* H2S/GaAs(110)-(OH,H) with one OH on every top Ga and one H on every top As, molecularly adsorbed at 0.74 per nm²: rev-vdW-DF2//r2SCAN+rVV10 (remark: not checked against measurements; the surface is metastable, as it has a lower form; at best metastable, as a reacted form is lower in r2SCAN+rVV10) adsorbate binding energy Eb (more negative = stronger binding) -0.42 eV
* C2H6/MgO(100), clean surface, molecularly adsorbed at 0.71 per nm²: r2SCAN+rVV10 adsorbate binding energy Eb (more negative = stronger binding) -0.25 eV
* SiMe3(OMe) adsorbed on bare Si(100), with buckled dimers (p(2×2)), molecularly adsorbed at 0.85 per nm²: ωB97M-V//r2SCAN+rVV10 (remark: the same calculation in r2SCAN+rVV10 missed its lab check; at best metastable, as a reacted form is lower in r2SCAN+rVV10) adsorbate binding energy Eb (more negative = stronger binding) -1.58 eV
* SiH2Cl2 adsorbed on Ge(100)-(2×1), with one Cl on each dimer atom, coverage 0.78 per nm², intact: RPBE-D3//r2SCAN+rVV10 (remark: not checked against measurements) adsorbate binding energy Eb (more negative = stronger binding) -0.22 eV
* Mo(N(CH3)2)4 adsorbed on Mo(110) precovered with 24.0 B per nm², supercell area of 1.75 nm²: optB88-vdW//rev-vdW-DF2 (remark: the same calculation in rev-vdW-DF2 missed its lab check on clean surfaces; the search may have missed a lower arrangement of the layer) adsorption energy ΔE_ads (exothermic negative) -4.28 eV
* MoOI4 adsorbed on Si-terminated hexagonal MoSi2(10-11): optB88-vdW//rev-vdW-DF2 (remark: the same calculation in rev-vdW-DF2 missed its lab check) adsorption energy ΔE_ads (exothermic negative) -3.82 eV, formation energy taking Mo(s), HI(g), H2O(g) and H2(g) as the reference states -5.15 eV
* AlMeCl2 adsorbed on α-cristobalite SiO2(101) with 2.4 OSiMe3 and 2.4 OH per nm², molecularly adsorbed at 0.61 per nm²: rev-vdW-DF2//r2SCAN+rVV10 (remark: not checked against measurements; distant slab atoms move, so it may depend on the cell's size; one of several forms of this termination; counts from the monomer, though the vapour can be largely dimers) adsorbate binding energy Eb (more negative = stronger binding) -1.19 eV
* BMe3 adsorbed on β-Si3N4(0001) with 6.0 NH2 and 6.0 NH per nm², molecularly adsorbed at 0.67 per nm²: RPBE-D3//r2SCAN+rVV10 (remark: not checked against measurements) adsorbate binding energy Eb (more negative = stronger binding) -0.87 eV
* GaEt3 adsorbed on a free monolayer of h-BN, molecularly adsorbed at 0.74 per nm²: r2SCAN+rVV10 (remark: not checked against measurements) adsorbate binding energy Eb (more negative = stronger binding) -0.68 eV
* AlH(CH3)2 adsorbed on Al-terminated θ-CuAl2(001) precovered with 15.7 Al per nm², 1.46 nm² cell: r2SCAN+rVV10//rev-vdW-DF2 (remark: the same calculation in rev-vdW-DF2 missed its lab check on clean surfaces) adsorption energy ΔE_ads (exothermic negative) -1.61 eV, change in E_ads with respect to the pristine surface (positive = less strongly bound) 0.11 eV
* single F atom adsorbed on an a-HfO2 slab bearing 6.7 OH per square nanometre, 0.84 adsorbates per nm²: HSE06-D3//r2SCAN+rVV10 (remark: not checked against measurements; one small patch, and a learned potential made the glass) adsorbate binding energy Eb (more negative = stronger binding) -2.60 eV, adsorption energy referenced to half a gas-phase F2 molecule -1.82 eV
* HCHO/Rh(111): optB88-vdW//rev-vdW-DF2 (remark: the same calculation in rev-vdW-DF2 missed its lab check) adsorption energy ΔE_ads (exothermic negative) -1.11 eV, ΔEf (vs. CH4(g), H2O(g), H2(g)) 1.15 eV
* HfCl4 precursor or reactant on an unpassivated cubic TaN (100) surface, distorted, molecularly adsorbed at 0.65 per nm²: r2SCAN+rVV10 (remark: this method missed its lab check; the thin slab distorts; the surface is metastable, as it has a lower form) adsorbate binding energy Eb (more negative = stronger binding) -4.23 eV
* SiCl2 adsorbed at the fluorinated (0001) face of α-Al2O3, 15.3 bridging F per square nanometre, molecularly adsorbed at 0.73 per nm²: HSE06-D3//r2SCAN+rVV10 (remark: not checked against measurements) adsorbate binding energy Eb (more negative = stronger binding) -0.42 eV
* SiH2Cl2 adsorbed on Si0.5Ge0.5(100), with OH on each dimer's Si and H on its Ge, on alternate sides of the row, coverage 0.82 per nm², intact: RPBE-D3//r2SCAN+rVV10 (remark: not checked against measurements; one random arrangement of the alloy) adsorbate binding energy Eb (more negative = stronger binding) -0.45 eV
* Ru(acac)3* on Ru(0001) with 7.5 H* per nm², 1.59 nm² cell, acac: acetylacetonate: optB88-vdW//rev-vdW-DF2 (remark: the same calculation in rev-vdW-DF2 missed its lab check on clean surfaces) adsorption energy ΔE_ads (exothermic negative) -2.77 eV, change in E_ads with respect to the pristine surface (positive = less strongly bound) 0.31 eV